Simulation summary

[r2SCAN+rVV10] V3NiSb5 (Pm, no. 6): volume = 20.1 Å³/atom
[r2SCAN+rVV10] AlSiNSeF2 (Cc, no. 9): volume = 14.9 Å³/atom
[r2SCAN+rVV10] BiRuTaO7 (P1, no. 1): volume = 12.5 Å³/atom
[DFT-r2SCAN] Zn2TiMoN4 (P-3m1, no. 164): volume = 10.4 Å³/atom
[r2SCAN+rVV10] BiMoO3 (P-1): volume = 15.0 Å³/atom
[DFT-r2SCAN] NiBe2 (Pnma, no. 62): volume = 8.4 Å³/atom
[DFT-PBEsol] MgNi6Ga (P4/mmm, no. 123): volume = 11.3 Å³/atom
[r2SCAN+rVV10] VSbP (Pmma, no. 51): volume = 18.9 Å³/atom
[r2SCAN+rVV10] CuCdSi3As5 (Pna2_1, no. 33): volume = 21.6 Å³/atom
[DFT-r2SCAN] Cu2Ru2O5 (C2/m): volume = 12.3 Å³/atom
[DFT-r2SCAN] CaNF (C2/m): volume = 13.2 Å³/atom
[DFT-r2SCAN] BaPdSc2O6 (I4/mmm, no. 139): volume = 14.8 Å³/atom